Calculated properties

Compound, Symmetry, Method, Remark, Mixing energy relative to TeO3 and WO3 in the R-3c structure [meV atom⁻¹]
W3TeO12, #148, LDA, doubtful: it includes the strain energy of another functional's geometry, -2.766